* KMgZnBO3Br2 (R3): DFT-HSE06 enthalpy of formation -2.17 eV/atom
* ordered InP0.75As0.25 (R-3m): DFT-PBEsol lattice constant a 3.890 Å, lattice parameter c 38.24 Å, volumetric mass density 6.234 g/cc, average nearest-neighbor distance ⟨dNN⟩ 2.731 Å
* SnGe2SiTe8 (P-4): DFT-PBEsol atomic volume 33.3 A^3/atom
* ordered WOI2.5Br1.5 (P1): DFT (LDA) (remark: doubtful: it includes the strain energy of another functional's geometry) energy relative to the composition-weighted average of WOBr4 and WOI4 in their I4 forms 2.541 meV atom⁻¹
* HgPbCl6 (R-3), in the HgSnCl6 lattice: RS-DDH calculated bandgap energy 1.98 eV
* CoNi2AgAl4 (P4/mmm): DFT-PBEsol c33 176.6 GPa, c44 104.8 GPa, ν (Hill average) 0.333, polycrystalline longitudinal sound velocity 6.080 km s⁻¹, transverse acoustic velocity vT in polycrystalline form 3.042 km s⁻¹, Debye characteristic temperature from elastic data 436.2 K
* K2HgCl4 (C2/m): DFT-r2SCAN (remark: doubtful) hole effective mass (harmonic mean over directions) 1.499 m_0
* Ba3Sc4O9 (R-3m): DFT-HSE06 calculated bandgap energy 4.97 eV
* Sr2CuAg (P4/mmm): DFT-r2SCAN volumetric mass density 5.144 g/cc, average nearest-neighbor distance ⟨dNN⟩ 3.291 Å, lattice constant a 3.818 Å, lattice parameter c 7.676 Å, average distance from the Cu site to its 8 nearest neighbors 3.270 Å
* chalcopyrite MgSiP2 (I-42d), at 0.5 GPa: DFT-PBEsol (remark: without LO-TO splitting) highest-frequency Γ mode without LO–TO splitting 484 cm-1
* NaTaOCl4 (C2), -1.6% biaxial strain in the (100) plane: DD-RSH-CAM calculated bandgap energy 5.19 eV
* NaK2Br3 (I4/mmm): PET-MAD-S 1.6 (machine-learned potential) c44 6.57 GPa, ν (Hill average) 0.252, polycrystalline longitudinal sound velocity 3.241 km s⁻¹, transverse acoustic velocity vT in polycrystalline form 1.865 km s⁻¹, Debye characteristic temperature from elastic data 192.4 K
* Y2ScAlO6 (R-3), in the La2ScAlO6 lattice: HSE06+BSE exciton binding energy (lowest direct state) 0.761 eV, energy of the lowest optically active exciton 5.306 eV, index of refraction at 589 nm (excitons included) 2.063
* Rh2CuAl4 (P4/mmm): DFT-PBEsol modulus of rigidity (Hill average) 54.01 GPa, isotropic Young's modulus in the Voigt–Reuss–Hill (VRH) scheme 145.0 GPa, c11 250.0 GPa, c12 72.36 GPa, c13 133.8 GPa, c33 198.4 GPa
* ordered Mg0.25Cd0.75S0.75Se0.25 (P3m1), at 4 GPa: DFT-r2SCAN atomic volume 24.0 A^3/atom
* Ca5Cd (P4/mmm): DFT-HSE06 calculated bandgap energy 0.00 eV